Pd2Se3 (C2/m) by r2SCAN meta-GGA → Re εr at 633 nm wavelength -5.2, imaginary dielectric function ε2(633 nm) 24
Mg2In5Bi4 (#10) by r2SCAN+rVV10 → Re εr at 633 nm wavelength -22, imaginary dielectric function ε2(633 nm) 36
La2Ag3InAl4 (P-4m2) by r2SCAN meta-GGA → Re εr at 633 nm wavelength -0.01, imaginary dielectric function ε2(633 nm) 21
Sr5Pd2Ag (#140) by r2SCAN meta-GGA → Re εr at 633 nm wavelength -6.0, imaginary dielectric function ε2(633 nm) 11
MnCoIrSn (#216) by r2SCAN meta-GGA → Re εr at 633 nm wavelength 11, imaginary dielectric function ε2(633 nm) 12
Sc3AuGe3 (#12) by r2SCAN meta-GGA → Re εr at 633 nm wavelength 5.9, imaginary dielectric function ε2(633 nm) 18
CoPtTe4 (P2/m) by r2SCAN+rVV10 → Re εr at 633 nm wavelength 1.9, imaginary dielectric function ε2(633 nm) 23
MnIr3 (I4/mmm) by r2SCAN meta-GGA → Re εr at 633 nm wavelength -9.7, imaginary dielectric function ε2(633 nm) 40
K2Mg5In3 (#139) by r2SCAN meta-GGA → Re εr at 633 nm wavelength -8.6, imaginary dielectric function ε2(633 nm) 24
Ta3V8W (#156) by r2SCAN meta-GGA → Re εr at 633 nm wavelength 7.2, imaginary dielectric function ε2(633 nm) 39
Zr2GaC (#160) by r2SCAN meta-GGA → Re εr at 633 nm wavelength 3.3, imaginary dielectric function ε2(633 nm) 14
MoInSn (Fddd) by r2SCAN meta-GGA → Re εr at 633 nm wavelength 8.4, imaginary dielectric function ε2(633 nm) 18
YRhBi (Pnma) by r2SCAN meta-GGA → Re εr at 633 nm wavelength 6.0, imaginary dielectric function ε2(633 nm) 12
VPd5P (#123) by r2SCAN meta-GGA → Re εr at 633 nm wavelength 3.4, imaginary dielectric function ε2(633 nm) 32
Rh2AuGa2 (P4/mbm) by r2SCAN meta-GGA → Re εr at 633 nm wavelength -6.8, imaginary dielectric function ε2(633 nm) 13
MgZr2Al2 (P4/mbm) by r2SCAN meta-GGA → Re εr at 633 nm wavelength -2.2, imaginary dielectric function ε2(633 nm) 18
MgCoSi2 (Cmcm) by r2SCAN meta-GGA → Re εr at 633 nm wavelength 14, imaginary dielectric function ε2(633 nm) 18
NaCuTeSe3 (#11) by r2SCAN+rVV10 → Re εr at 633 nm wavelength 15, imaginary dielectric function ε2(633 nm) 17
VNi2Pt (I4/mmm) by r2SCAN meta-GGA → Re εr at 633 nm wavelength -3.0, imaginary dielectric function ε2(633 nm) 48
YZrAg6 (#25) by r2SCAN meta-GGA → Re εr at 633 nm wavelength -1.4, imaginary dielectric function ε2(633 nm) 16
MgPtAuIn (#216) by r2SCAN meta-GGA → Re εr at 633 nm wavelength -6.5, imaginary dielectric function ε2(633 nm) 18
CaLaMgIn (#216) by r2SCAN meta-GGA → Re εr at 633 nm wavelength -3.1, imaginary dielectric function ε2(633 nm) 28
LiSr2Si3 (Fddd) by r2SCAN meta-GGA → Re εr at 633 nm wavelength 10, imaginary dielectric function ε2(633 nm) 9.5
Mg3PdAg (#63) by r2SCAN meta-GGA → Re εr at 633 nm wavelength -9.3, imaginary dielectric function ε2(633 nm) 10